Simulation summary

Task: estimate the r2SCAN+rVV10 result for neutral V$_{Br}$ in orthorhombic ordered NaCl$_{0.75}$Br$_{0.25}$ (#71) (referenced to the elemental phases, 32 atoms per supercell, biaxial ε$_∥$ = -0.75% in (100)) (remark: doubtful: it includes the strain energy of another functional's geometry).
Answer: E$_f$ 4.73 eV

Q: What does SevenNet-0 (machine-learned potential) give for neutral V$_{O}$ (site 3 of 4) in orthorhombic Sn$_2$HfGeO$_8$ (#35) (24-atom cell, chemical potentials of the pure elements)?
A: The E$_f$ is 3.91 eV.